First-principles data

compound & space group & system & functional & remark & result \\
\hline
hexagonal LiKS & P6₃/mmc & Cl-for-S substitution (Cl(S)), 1 out of 8 & r2SCAN+D4 & doubtful & total magnetic moment per cell 0.110 Bohr magnetons; largest atomic spin magnetic moment 0.004 Bohr magnetons \\
CaMg2LaAg4 & R-3m & neutral La vacancy, 32-atom cell & GGA-PBEsol & - & density of states N(E) averaged over approximately EF ± 0.4 eV 0.533 states/eV per atom \\
monoclinic Ni₆PdCo₂ & C2/m & - & HSE & - & density of states N(E) averaged over approximately EF ± 0.2 eV 0.338 states/eV per atom; spin polarisation in the vicinity of the Fermi level -40.05 %; largest atomic spin magnetic moment 2.151 Bohr magnetons \\
tetragonal Pd₂Sc₃Mg & P4/mmm & - & PBEsol+DMFT & - & theoretical bandgap 0.00 eV \\
rhombohedral SnCdCl₆ & R-3 & (11-20) facet, film 9.4 angstroms in thickness & HSE & - & surface energy σ 0.17 J/m^2 \\
Ga3P2As & R3 & - & r2SCAN+D3(BJ) & - & theoretical maximum bandgap in the neighbourhood of the Fermi energy 1.454 eV; theoretical E_gap (HOMO-LUMO) 1.454 eV \\
tetragonal ordered ScAs₀.₃₇₅P₀.₁₂₅Sb₀.₅ & I4/mmm & - & HSE & - & average volume per atom 22.7 A^3/atom \\
hexagonal Ga₃Pd₂RhSc₃ & P-62m & (10-10) facet, film 12.6 angstroms in thickness & r²SCAN & - & WF 3.89 eV \\